Relaxed structures from a DFT study of the aqueous cleavage of the Si-H bond of Si(OSiH3)(SiH3)2-H (a cluster model of silicon's native oxide) by HF2⁻ with NH4⁺; 3 further explicit waters, its parts already together

They can include metastable forms and fragments. Learned potentials proposed many of the starting structures.

The reactants' complex (2 F, 21 H, 1 N, 4 O and 4 Si atoms, singlet), relaxed in B3LYP-D4 in a continuum of water:
32
pbc="F F F"
Si -1.699 -0.457 1.55
O -0.19 -1.08 1.256
Si 1.294 -1.168 2.023
Si 3.009 -1.008 0.425
Si 1.5 0.541 3.631
H 1.382 -2.488 2.708
F -2.152 1.229 -2.804
F -2.273 2.647 -0.99
N 0.479 0.581 -2.265
O -0.161 -2.072 -1.471
O -2.646 -1.378 -2.465
O 0.314 2.445 -0.117
H -2.359 -0.248 0.247
H -1.56 0.827 2.279
H -2.479 -1.412 2.374
H 2.918 0.284 -0.304
H 2.943 -2.118 -0.561
H 4.316 -1.068 1.132
H 2.844 0.444 4.259
H 0.462 0.427 4.69
H 1.368 1.872 2.979
H -2.242 1.991 -1.829
H -0.432 0.86 -2.685
H 1.246 0.721 -2.93
H -0.214 -1.895 -0.513
H 0.622 1.171 -1.419
H 0.408 -0.425 -1.994
H -1.077 -1.924 -1.809
H -2.855 -1.752 -3.334
H -2.52 -0.41 -2.623
H 0.402 2.294 0.836
H -0.647 2.569 -0.278

The products' complex (2 F, 21 H, 1 N, 4 O and 4 Si atoms, singlet), relaxed in B3LYP-D4 in a continuum of water:
32
pbc="F F F"
Si 1.027 -1.608 -2.332
O 0.579 -0.558 -1.135
Si -0.322 0.875 -1.185
Si -2.629 0.658 -1.602
Si 0.835 2.849 -0.642
H -1.983 3.914 1.241
F -0.757 0.591 0.587
F 0.06 1.14 -2.876
N -1.07 -2.14 1.106
O 2.447 -0.642 1.006
O 0.849 0.812 2.771
O 1.494 -3.113 1.656
H -0.13 -1.939 -3.198
H 2.126 -1.059 -3.161
H 1.503 -2.838 -1.655
H -3.387 1.767 -0.957
H -2.996 0.657 -3.045
H -3.144 -0.612 -1.011
H 0.193 4.019 -1.307
H 2.228 2.769 -1.171
H 0.927 3.161 0.81
H -2.345 3.49 0.723
H -1.733 -2.324 1.866
H -0.133 -2.558 1.342
H -1.428 -2.563 0.244
H -0.971 -1.116 0.965
H 1.834 -0.564 0.246
H 2.018 -0.092 1.701
H 1.113 1.736 2.899
H 0.2 0.838 2.035
H 1.951 -2.249 1.482
H 1.646 -3.299 2.595

An intermediate (2 F, 21 H, 1 N, 4 O and 4 Si atoms, singlet), relaxed in B3LYP-D4 in a continuum of water:
32
pbc="F F F"
Si 1.474 -1.196 2.219
O 0.847 -0.318 0.974
Si 0.284 -0.843 -0.711
Si -1.352 -2.356 0.045
Si 2.356 -1.651 -1.464
H -0.07 0.565 -1.006
F -0.382 -1.248 -2.434
F -2.914 1.27 0.024
N -2.602 0.334 -2.6
O -1.166 1.441 1.634
O 0.246 3.7 1.258
O 2.263 2.028 0.488
H 2.836 -0.705 2.549
H 1.56 -2.633 1.845
H 0.615 -1.062 3.422
H -2.699 -1.987 -0.476
H -1.064 -3.731 -0.453
H -1.458 -2.438 1.53
H 2.241 -3.05 -1.962
H 3.409 -1.641 -0.408
H 2.862 -0.826 -2.598
H -2.126 1.341 0.726
H -2.712 0.697 -1.631
H -1.767 -0.297 -2.648
H -3.444 -0.186 -2.868
H -2.477 1.121 -3.247
H -0.716 2.327 1.542
H -0.449 0.783 1.45
H 1.064 3.199 1.009
H 0.471 4.169 2.076
H 1.804 1.178 0.687
H 3.066 2.015 1.03
